Relaxed structures from a DFT study of Si on C's site at the C core of the Lomer edge dislocation in SiC (F-43m)

They can include metastable forms and reference structures, such as a clean host or a free molecule. Learned potentials proposed many of the starting structures, and made any amorphous part.

The defect in the dipole's cell (C279Si281, charge -2), relaxed in r2SCAN:
560
Lattice="15.3561 -15.482 -1.5404 15.3562 15.482 1.5401 0 0 12.3218" pbc="T T T"
Si 15.318 -13.818 0.001
C 16.97 -12.727 0.001
C 13.921 -12.648 0.001
Si 18.824 -9.453 0.001
Si 15.748 -9.398 0.001
Si 12.738 -9.319 0
Si 9.728 -9.206 0
C 20.422 -8.371 0.001
C 14.275 -8.266 0
C 17.31 -8.311 0.001
C 8.187 -8.194 0
C 11.27 -8.207 0
Si 6.651 -5.161 0
Si 9.726 -5.16 0
Si 12.732 -5.07 0
Si 15.718 -4.989 0.001
Si 18.772 -4.955 0.001
Si 21.765 -5.026 0.001
Si 25.319 -5.025 0
C 8.188 -4.177 0
C 5.183 -4.058 0.001
C 11.194 -4.058 0
C 14.155 -3.905 0
C 17.186 -3.859 0.001
C 20.257 -3.797 0.001
C 26.831 -3.795 0
Si 23.542 -3.672 0.001
Si 7.041 -1.038 0
Si 9.34 -1.037 0
Si 4.182 -0.675 0.001
Si 12.201 -0.675 0
Si 1.13 -0.58 0.001
Si 15.249 -0.582 0
Si 18.349 -0.515 0.001
Si 28.738 -0.512 0
Si 21.53 -0.348 0.001
Si 25.552 -0.345 0
C 15.073 -14.902 1.542
Si 14.077 -11.561 1.542
Si 17.124 -11.633 1.542
C 18.756 -10.569 1.543
C 15.665 -10.49 1.542
C 12.678 -10.373 1.541
Si 8.187 -7.182 1.54
Si 11.273 -7.186 1.54
Si 14.286 -7.195 1.541
Si 17.319 -7.196 1.543
Si 23.543 -7.224 1.542
C 6.641 -6.176 1.541
C 9.734 -6.176 1.54
C 12.776 -6.118 1.54
C 15.783 -6.085 1.541
C 18.855 -6.085 1.543
Si 8.19 -3.174 1.54
Si 5.253 -3.015 1.541
Si 11.127 -3.014 1.54
Si 14.04 -2.818 1.541
Si 17.089 -2.753 1.542
Si 20.238 -2.661 1.545
Si 26.845 -2.663 1.545
C 6.774 -2.049 1.541
C 9.604 -2.048 1.54
C 3.934 -1.757 1.541
C 12.446 -1.758 1.541
C 15.463 -1.668 1.541
C 18.554 -1.608 1.543
C 28.538 -1.605 1.542
Si 6.241 1.436 1.541
Si 10.143 1.434 1.54
Si 3.052 1.598 1.541
Si 13.326 1.598 1.54
Si 16.411 1.663 1.541
Si 19.426 1.766 1.543
Si 27.656 1.767 1.543
Si 22.252 2.089 1.543
Si 24.831 2.09 1.543
C 8.186 2.407 1.54
C 4.781 2.651 1.542
C 11.596 2.654 1.539
C 14.762 2.758 1.539
C 17.809 2.834 1.541
C 20.698 3.051 1.542
C 26.387 3.051 1.541
C 23.542 3.328 1.542
Si 6.619 5.934 1.541
Si 9.755 5.933 1.54
Si 12.906 6.028 1.539
Si 15.982 6.082 1.54
Si 18.991 6.161 1.541
Si 22 6.275 1.541
C 8.188 7.096 1.54
C 11.309 7.113 1.54
C 14.42 7.174 1.54
C 17.455 7.217 1.54
C 20.46 7.275 1.541
Si 19.002 10.41 1.54
Si 12.959 10.528 1.54
Si 16.016 10.492 1.54
C 14.548 11.625 1.54
C 17.579 11.578 1.541
Si 20.412 -7.236 1.56
C 21.949 -6.096 1.572
C 21.724 -1.421 1.575
C 25.364 -1.42 1.575
Si 23.538 -2.336 1.746
Si 15.318 -13.817 3.082
C 16.97 -12.727 3.082
C 13.923 -12.645 3.083
Si 18.823 -9.455 3.087
Si 15.749 -9.398 3.082
Si 12.739 -9.318 3.081
Si 9.729 -9.204 3.081
C 20.419 -8.378 3.093
C 14.276 -8.265 3.081
C 17.312 -8.311 3.083
C 8.187 -8.193 3.081
C 11.271 -8.206 3.081
Si 6.649 -5.161 3.081
Si 9.728 -5.16 3.081
Si 12.738 -5.07 3.081
Si 15.735 -4.989 3.081
Si 18.82 -4.955 3.081
Si 21.961 -4.887 3.084
Si 25.121 -4.886 3.084
C 8.188 -4.177 3.081
C 5.179 -4.059 3.081
C 11.198 -4.059 3.08
C 14.166 -3.906 3.081
C 17.216 -3.861 3.081
C 20.337 -3.793 3.081
C 26.75 -3.79 3.081
C 23.543 -3.687 3.143
Si 7.041 -1.039 3.081
Si 9.34 -1.037 3.081
Si 4.182 -0.675 3.082
Si 12.201 -0.675 3.081
Si 1.13 -0.581 3.082
Si 15.25 -0.582 3.081
Si 18.347 -0.514 3.084
Si 28.741 -0.511 3.084
Si 21.51 -0.334 3.103
Si 25.572 -0.332 3.103
C 5.9 0.376 3.082
C 10.48 0.376 3.08
C 2.802 0.515 3.082
C 13.577 0.516 3.08
C 16.66 0.58 3.081
C 19.742 0.691 3.091
C 27.345 0.693 3.091
C 22.72 1.078 3.087
C 24.365 1.079 3.087
Si 8.188 3.576 3.081
Si 4.908 3.759 3.082
Si 11.469 3.76 3.08
Si 14.607 3.848 3.08
Si 17.651 3.918 3.081
Si 20.604 4.1 3.082
Si 26.478 4.103 3.081
Si 23.541 4.291 3.082
C 6.594 4.775 3.082
C 9.779 4.775 3.081
C 12.974 4.915 3.081
C 16.065 4.994 3.08
C 19.051 5.109 3.081
C 22.011 5.272 3.081
C 25.073 5.272 3.081
Si 11.317 8.245 3.098
Si 14.412 8.284 3.082
Si 17.445 8.285 3.081
Si 20.458 8.295 3.081
C 9.783 9.388 3.111
C 12.877 9.4 3.082
C 15.949 9.399 3.08
C 18.955 9.365 3.081
Si 14.644 12.727 3.081
Si 17.695 12.663 3.081
C 16.274 13.815 3.081
C 15.07 -14.904 4.621
Si 14.079 -11.558 4.622
Si 17.124 -11.634 4.623
C 18.756 -10.571 4.625
C 15.667 -10.489 4.622
C 12.679 -10.371 4.621
Si 8.188 -7.182 4.621
Si 11.275 -7.185 4.621
Si 14.29 -7.194 4.621
Si 17.328 -7.192 4.622
Si 20.434 -7.207 4.624
Si 23.542 -7.209 4.621
C 6.64 -6.176 4.621
C 9.735 -6.176 4.621
C 12.779 -6.118 4.621
C 15.79 -6.084 4.622
C 18.868 -6.079 4.622
C 21.987 -6.043 4.623
Si 8.19 -3.174 4.621
Si 5.252 -3.016 4.621
Si 11.128 -3.015 4.621
Si 14.045 -2.819 4.621
Si 17.098 -2.755 4.621
Si 20.253 -2.662 4.624
Si 26.83 -2.663 4.623
C 6.773 -2.05 4.621
C 9.605 -2.049 4.621
C 3.932 -1.758 4.621
C 12.448 -1.759 4.62
C 15.469 -1.671 4.621
C 18.562 -1.611 4.622
C 28.53 -1.608 4.621
C 21.764 -1.472 4.627
C 25.325 -1.469 4.626
Si 6.241 1.436 4.622
Si 10.143 1.434 4.621
Si 3.052 1.598 4.622
Si 13.327 1.597 4.621
Si 16.411 1.664 4.622
Si 19.424 1.769 4.626
Si 27.659 1.771 4.626
Si 22.251 2.093 4.625
Si 24.831 2.094 4.625
C 8.186 2.406 4.621
C 4.781 2.651 4.623
C 11.596 2.653 4.62
C 14.762 2.757 4.621
C 17.808 2.837 4.623
C 20.697 3.053 4.623
C 26.388 3.054 4.623
C 23.542 3.331 4.624
Si 6.621 5.934 4.625
Si 9.754 5.933 4.624
Si 12.907 6.026 4.626
Si 15.98 6.083 4.621
Si 18.99 6.162 4.621
Si 22 6.277 4.621
C 8.188 7.098 4.625
C 11.312 7.106 4.632
C 14.419 7.174 4.622
C 17.454 7.218 4.621
C 20.459 7.276 4.621
Si 18.996 10.411 4.621
Si 12.91 10.528 4.62
Si 15.998 10.492 4.62
C 14.518 11.624 4.62
C 17.568 11.577 4.621
Si 23.538 -2.536 4.65
Si 15.318 -13.818 6.161
C 16.969 -12.729 6.162
C 13.922 -12.646 6.159
Si 15.752 -9.396 6.162
Si 18.83 -9.448 6.162
Si 12.74 -9.317 6.162
Si 9.729 -9.204 6.162
C 20.432 -8.361 6.162
C 14.279 -8.264 6.162
C 17.316 -8.307 6.162
C 8.187 -8.193 6.162
C 11.271 -8.206 6.162
Si 6.649 -5.161 6.162
Si 9.728 -5.16 6.161
Si 12.74 -5.07 6.161
Si 15.738 -4.989 6.162
Si 18.826 -4.953 6.162
Si 21.965 -4.89 6.162
Si 25.117 -4.889 6.161
C 8.188 -4.178 6.161
C 5.178 -4.059 6.162
C 11.199 -4.059 6.161
C 14.168 -3.907 6.161
C 17.219 -3.861 6.162
C 20.34 -3.794 6.162
C 26.747 -3.791 6.161
C 23.542 -3.696 6.161
Si 7.041 -1.039 6.161
Si 9.34 -1.038 6.161
Si 4.181 -0.676 6.162
Si 12.203 -0.676 6.161
Si 1.127 -0.582 6.161
Si 15.253 -0.584 6.161
Si 18.354 -0.517 6.162
Si 28.733 -0.513 6.161
Si 21.541 -0.364 6.162
Si 25.541 -0.361 6.161
C 5.899 0.375 6.162
C 10.48 0.375 6.16
C 2.801 0.514 6.162
C 13.579 0.515 6.16
C 16.664 0.578 6.161
C 19.753 0.683 6.161
C 27.335 0.684 6.162
C 22.721 1.073 6.162
C 24.363 1.075 6.161
Si 8.188 3.576 6.162
Si 4.909 3.759 6.163
Si 11.468 3.759 6.161
Si 14.606 3.847 6.162
Si 17.649 3.921 6.161
Si 20.604 4.103 6.162
Si 26.479 4.106 6.161
Si 23.541 4.295 6.162
C 6.595 4.775 6.164
C 9.778 4.774 6.162
C 12.974 4.914 6.163
C 16.063 4.995 6.161
C 19.05 5.111 6.162
C 22.01 5.275 6.162
C 25.074 5.275 6.161
Si 11.295 8.274 6.163
Si 14.403 8.288 6.16
Si 17.441 8.286 6.161
Si 20.456 8.296 6.161
C 9.744 9.44 6.162
C 12.863 9.405 6.161
C 15.942 9.401 6.161
C 18.952 9.365 6.161
Si 14.635 12.725 6.161
Si 17.691 12.662 6.161
C 16.268 13.813 6.161
C 15.073 -14.903 7.701
Si 14.077 -11.561 7.701
Si 17.124 -11.634 7.7
C 18.756 -10.571 7.699
C 15.665 -10.49 7.701
C 12.678 -10.373 7.701
Si 8.187 -7.182 7.702
Si 11.275 -7.185 7.702
Si 14.29 -7.194 7.702
Si 17.328 -7.193 7.703
Si 20.434 -7.207 7.7
Si 23.542 -7.209 7.702
C 6.64 -6.176 7.702
C 9.735 -6.176 7.702
C 12.779 -6.118 7.702
C 15.79 -6.084 7.702
C 18.868 -6.08 7.702
C 21.987 -6.043 7.701
Si 8.19 -3.174 7.701
Si 5.252 -3.016 7.702
Si 11.128 -3.015 7.701
Si 14.045 -2.819 7.702
Si 17.098 -2.755 7.702
Si 20.253 -2.662 7.7
Si 26.83 -2.663 7.699
Si 23.538 -2.536 7.673
C 6.773 -2.05 7.701
C 9.605 -2.05 7.701
C 3.932 -1.758 7.702
C 12.448 -1.759 7.701
C 15.469 -1.671 7.701
C 18.562 -1.611 7.702
C 28.53 -1.608 7.701
C 21.764 -1.471 7.697
C 25.325 -1.469 7.696
Si 6.241 1.435 7.702
Si 10.143 1.433 7.701
Si 3.051 1.597 7.702
Si 13.327 1.596 7.7
Si 16.412 1.663 7.7
Si 19.424 1.769 7.697
Si 27.659 1.771 7.696
Si 22.251 2.093 7.698
Si 24.831 2.094 7.698
C 8.186 2.404 7.701
C 4.781 2.65 7.702
C 11.596 2.652 7.7
C 14.763 2.756 7.7
C 17.808 2.836 7.699
C 20.697 3.053 7.7
C 26.388 3.054 7.7
C 23.542 3.331 7.699
Si 6.623 5.939 7.702
Si 9.751 5.938 7.701
Si 12.901 6.033 7.7
Si 15.978 6.084 7.701
Si 18.989 6.163 7.702
Si 21.999 6.277 7.702
C 8.187 7.105 7.701
C 11.299 7.123 7.701
C 14.415 7.177 7.701
C 17.451 7.219 7.702
C 20.458 7.277 7.702
Si 18.995 10.411 7.702
Si 12.905 10.53 7.701
Si 15.996 10.493 7.701
C 14.515 11.623 7.701
C 17.566 11.577 7.702
Si 15.318 -13.818 9.241
C 16.97 -12.727 9.242
C 13.921 -12.648 9.241
Si 18.823 -9.455 9.237
Si 15.748 -9.398 9.241
Si 12.738 -9.319 9.241
Si 9.729 -9.206 9.242
C 20.419 -8.378 9.23
C 14.276 -8.266 9.241
C 17.311 -8.311 9.241
C 8.187 -8.194 9.242
C 11.27 -8.207 9.242
Si 6.649 -5.161 9.242
Si 9.728 -5.16 9.242
Si 12.738 -5.07 9.242
Si 15.735 -4.989 9.243
Si 18.82 -4.955 9.243
Si 21.961 -4.887 9.239
Si 25.121 -4.886 9.238
C 8.188 -4.177 9.242
C 5.179 -4.058 9.242
C 11.198 -4.058 9.242
C 14.166 -3.906 9.242
C 17.215 -3.861 9.243
C 20.337 -3.793 9.242
C 26.75 -3.79 9.241
C 23.542 -3.687 9.18
Si 7.041 -1.039 9.241
Si 9.34 -1.038 9.241
Si 4.182 -0.675 9.242
Si 12.201 -0.676 9.241
Si 1.13 -0.581 9.241
Si 15.25 -0.582 9.241
Si 18.347 -0.515 9.239
Si 28.74 -0.511 9.239
Si 21.511 -0.335 9.221
Si 25.572 -0.332 9.22
C 5.9 0.376 9.242
C 10.479 0.376 9.241
C 2.802 0.515 9.242
C 13.577 0.516 9.24
C 16.661 0.579 9.24
C 19.742 0.691 9.231
C 27.345 0.693 9.231
C 22.72 1.078 9.236
C 24.365 1.079 9.236
Si 8.188 3.576 9.24
Si 4.909 3.758 9.241
Si 11.468 3.759 9.239
Si 14.607 3.847 9.239
Si 17.651 3.918 9.24
Si 20.604 4.1 9.241
Si 26.479 4.103 9.241
Si 23.541 4.291 9.241
C 6.595 4.775 9.24
C 9.778 4.774 9.239
C 12.974 4.913 9.237
C 16.064 4.994 9.24
C 19.05 5.109 9.242
C 22.01 5.272 9.242
C 25.073 5.272 9.241
Si 11.295 8.274 9.239
Si 14.403 8.288 9.241
Si 17.441 8.286 9.242
Si 20.457 8.296 9.242
C 9.744 9.44 9.24
C 12.863 9.405 9.241
C 15.942 9.401 9.242
C 18.952 9.365 9.242
Si 14.635 12.725 9.241
Si 17.691 12.662 9.242
C 16.268 13.813 9.242
Si 23.538 -2.336 10.577
C 21.724 -1.422 10.749
C 25.364 -1.42 10.748
C 15.072 -14.903 10.782
Si 14.077 -11.562 10.782
Si 17.124 -11.634 10.782
C 18.756 -10.569 10.781
C 15.664 -10.491 10.782
C 12.677 -10.374 10.782
Si 8.187 -7.183 10.782
Si 11.273 -7.186 10.782
Si 14.286 -7.196 10.782
Si 17.319 -7.196 10.781
Si 20.412 -7.236 10.764
Si 23.543 -7.224 10.78
C 6.641 -6.176 10.782
C 9.734 -6.176 10.782
C 12.776 -6.118 10.782
C 15.782 -6.085 10.782
C 18.855 -6.085 10.781
C 21.949 -6.096 10.751
Si 8.19 -3.174 10.782
Si 5.253 -3.015 10.782
Si 11.127 -3.014 10.782
Si 14.041 -2.818 10.782
Si 17.088 -2.753 10.782
Si 20.239 -2.661 10.779
Si 26.845 -2.662 10.777
C 6.774 -2.049 10.782
C 9.604 -2.049 10.782
C 3.934 -1.757 10.782
C 12.446 -1.758 10.781
C 15.463 -1.669 10.782
C 18.554 -1.607 10.78
C 28.538 -1.605 10.78
Si 6.241 1.436 10.782
Si 10.143 1.434 10.781
Si 3.052 1.598 10.782
Si 13.327 1.597 10.781
Si 16.411 1.663 10.781
Si 19.426 1.766 10.78
Si 27.656 1.767 10.78
Si 22.252 2.089 10.78
Si 24.831 2.09 10.779
C 8.186 2.406 10.781
C 4.781 2.651 10.782
C 11.596 2.653 10.78
C 14.762 2.757 10.78
C 17.809 2.834 10.78
C 20.698 3.051 10.781
C 26.387 3.051 10.781
C 23.542 3.328 10.781
Si 6.621 5.934 10.779
Si 9.754 5.932 10.778
Si 12.907 6.026 10.775
Si 15.981 6.082 10.78
Si 18.99 6.161 10.782
Si 22 6.275 10.782
C 8.188 7.098 10.778
C 11.312 7.106 10.769
C 14.419 7.174 10.779
C 17.454 7.217 10.781
C 20.459 7.275 10.782
Si 18.996 10.411 10.782
Si 12.91 10.528 10.782
Si 15.998 10.492 10.782
C 14.518 11.624 10.782
C 17.568 11.577 10.782
C 5.9 0.376 12.323
C 10.479 0.376 12.321
C 2.803 0.515 12.323
C 13.577 0.516 12.321
C 16.661 0.579 12.322
C 19.749 0.685 12.322
C 27.338 0.686 12.322
C 22.722 1.077 12.322
C 24.363 1.078 12.322
Si 8.188 3.576 12.321
Si 4.908 3.759 12.323
Si 11.469 3.76 12.32
Si 14.607 3.848 12.32
Si 17.652 3.917 12.322
Si 20.605 4.099 12.322
Si 26.478 4.101 12.322
Si 23.541 4.289 12.322
C 6.594 4.775 12.322
C 9.779 4.775 12.32
C 12.974 4.915 12.319
C 16.065 4.993 12.321
C 19.051 5.108 12.322
C 22.011 5.271 12.322
C 25.073 5.271 12.322
Si 11.318 8.245 12.303
Si 14.412 8.284 12.319
Si 17.445 8.284 12.322
Si 20.458 8.295 12.322
C 9.783 9.387 12.291
C 12.877 9.4 12.32
C 15.949 9.399 12.322
C 18.956 9.364 12.322
Si 14.644 12.727 12.321
Si 17.696 12.663 12.322
C 16.274 13.815 12.322
